Simulation summary

Crystal; Case; Method; Remark; Result
In-Ga-Zn oxide (amorphous, 5:1:3 metal atomic ratio); "O atom (bonded to 3 In and 1 Zn; 3.36 Å from the defect) at an O vacancy holding one H (charge -1; as H on metal; the missing O was bonded to 4 In; nearest metals In at 1.7 Å, In at 1.8 Å, In at 2.2 Å, In at 2.4 Å and Zn at 3.2 Å)"; LAK on r²SCAN geometries; "such values missed their lab check; a learned potential made the glass; it may ionize in a larger cell; metals trap two of the electrons, and in HSE06 such forms are almost never as stable as charge +1"; ¹⁷O quadrupole coupling constant (C_Q) 1.25 MHz
amorphous In-Ga oxide (In:Ga = 1:5); "O atom (of a hydroxyl; neighbours Ga at 1.98 Å (which has 5 O), In at 2.11 Å (4 O); H at 0.984 Å; 0.98 Å from the defect) at interstitial H (charge -1; as a hydroxyl; nearest metals Ga at 2.4 Å, In at 2.6 Å, Ga at 2.6 Å, Ga at 2.9 Å and In at 3.2 Å)"; LAK on r²SCAN geometries; "such values missed their lab check; a learned potential made the glass; metals trap two of the electrons, and in HSE06 such forms are almost never as stable as charge +1; includes a lasting rearrangement of the glass; the sign means little, as η is near 1"; "¹⁷O quadrupole coupling constant (C_Q) -5.51 MHz; asymmetry ηQ of the quadrupole coupling tensor 0.86"
non-crystalline In2O3; "O atom (bonded to 3 In; 3.05 Å from the defect) at an O vacancy holding one H (charge +1; as H on metal; the missing O was bonded to 4 In; nearest metals In at 2.0 Å, In at 2.1 Å, In at 2.2 Å, In at 2.9 Å and In at 3.5 Å)"; HSE06 on r²SCAN geometries; "such values missed their lab check; a learned potential made the glass"; ¹⁷O quadrupole coupling constant (C_Q) 5.30 MHz
amorphous Ga-Zn-O with Ga:Zn = 1:2; "O atom (bonded to 1 Ga and 2 Zn; 3.68 Å from the defect) at an O vacancy (charge 0; the missing O was bonded to 1 Ga and 3 Zn; nearest metals Zn at 1.4 Å, Ga at 1.7 Å, Zn at 2.5 Å, Zn at 2.7 Å and Zn at 2.8 Å)"; HSE06 on r²SCAN geometries; "such values missed their lab check; a learned potential made the glass"; ¹⁷O quadrupole coupling constant (C_Q) 4.81 MHz
amorphous InGaZnO4; "O atom (bonded to 2 Ga and 2 Zn; 3.76 Å from the defect) at an O vacancy with one H 2.4 Å away (charge -1; as H on metal; the missing O was bonded to 3 In and 1 Ga; the metals nearest to the vacant site are Ga at 1.4 Å, In at 1.9 Å, In at 2.1 Å, In at 2.5 Å and Ga at 3.4 Å)"; LAK on r²SCAN geometries; "such values missed their lab check; a learned potential made the glass; it may ionize in a larger cell; metals trap two of the electrons, and in HSE06 such forms are almost never as stable as charge +1; the sign means little, as η is near 1"; ¹⁷O quadrupole coupling constant (C_Q) 2.73 MHz
In-Ga-Zn oxide (amorphous, 2:3:1 metal atomic ratio); "O atom (bonded to 2 In, 1 Ga and 1 Zn; to 1 In, 1 Ga and 1 Zn without the defect; 3.20 Å from the defect) at an O vacancy (charge 0; the missing O was bonded to 1 In, 1 Ga and 2 Zn; nearest metals Ga at 1.3 Å, Zn at 1.8 Å, Zn at 1.9 Å, In at 2.4 Å and In at 3.3 Å)"; LAK on r²SCAN geometries; "such values missed their lab check; a learned potential made the glass"; ¹⁷O quadrupole coupling constant (C_Q) 3.29 MHz
amorphous In-Ga-O with In:Ga = 1:2; "O atom (neighbours Ga at 1.86 Å (which has 4 O), Ga at 1.90 Å (5 O), In at 2.07 Å (5 O); 3.8 Å from the defect) at an O vacancy (charge 0; the missing O was bonded to 1 In and 2 Ga; nearest metals Ga at 1.7 Å, In at 1.8 Å, Ga at 2.4 Å, Ga at 3.4 Å and Ga at 3.4 Å)"; r²SCAN; "such values missed their lab check; a learned potential made the glass; it may ionize in a larger cell"; "¹⁷O quadrupole coupling constant (C_Q) 5.24 MHz; asymmetry ηQ of the quadrupole coupling tensor 0.12"
amorphous In-Ga-Zn oxide (In:Ga:Zn = 1:1:4); "O atom (bonded to 1 In and 3 Zn; 3.17 Å from the defect) at an O vacancy holding one H (charge -1; as H on metal; the missing O was bonded to 1 In and 2 Zn; nearest metals Zn at 1.6 Å, Zn at 1.8 Å, In at 1.8 Å, Zn at 2.8 Å and In at 2.9 Å)"; HSE06 on r²SCAN geometries; "such values missed their lab check; a learned potential made the glass; metals trap two of the electrons, and in HSE06 such forms are almost never as stable as charge +1"; ¹⁷O quadrupole coupling constant (C_Q) -1.62 MHz
amorphous In-Zn-O with In:Zn = 2:1; "O atom (bonded to 2 In and 1 Zn; to 2 In and 2 Zn without the defect; 3.00 Å from the defect) at interstitial H (charge -1; as H on metal; nearest metals Zn at 1.7 Å, In at 1.9 Å, Zn at 2.8 Å, Zn at 3.0 Å and Zn at 3.4 Å)"; HSE06 on r²SCAN geometries; "such values missed their lab check; a learned potential made the glass; usually not the lowest form at this charge; includes a lasting rearrangement of the glass"; ¹⁷O quadrupole coupling constant (C_Q) 2.89 MHz
In-Ga-Zn oxide (amorphous, 1:4:1 metal atomic ratio); "O atom (bonded to 3 Ga; 2.74 Å from the defect) at an O vacancy holding one H (charge -1; as H on metal; the missing O was bonded to 2 Ga and 1 Zn; nearest metals Zn at 1.6 Å, Ga at 1.7 Å, Ga at 1.9 Å, Ga at 3.2 Å and Ga at 3.2 Å)"; r²SCAN; "such values missed their lab check; a learned potential made the glass; metals trap two of the electrons, and in HSE06 such forms are almost never as stable as charge +1"; "¹⁷O quadrupole coupling constant (C_Q) 6.11 MHz; asymmetry ηQ of the quadrupole coupling tensor 0.39"
amorphous In-Zn oxide (In:Zn = 1:1); "O atom (bonded to 1 In and 3 Zn; 3.37 Å from the defect) at interstitial H (charge +1; as a hydroxyl; nearest metals Zn at 2.5 Å, In at 2.6 Å, In at 2.6 Å, In at 2.7 Å and In at 3.1 Å)"; LAK on r²SCAN geometries; "such values missed their lab check; a learned potential made the glass; includes a lasting rearrangement of the glass"; ¹⁷O quadrupole coupling constant (C_Q) 2.09 MHz
In-Ga-Zn oxide (amorphous, 3:1:1 metal atomic ratio); "O atom (bonded to 2 In and 1 Ga; 2.95 Å from the defect) at interstitial H (charge -1; as H on metal; nearest metals In at 1.8 Å, In at 2.3 Å, In at 2.7 Å, In at 3.0 Å and Ga at 3.2 Å)"; LAK on r²SCAN geometries; "such values missed their lab check; a learned potential made the glass; usually not the lowest form at this charge"; ¹⁷O quadrupole coupling constant (C_Q) 2.71 MHz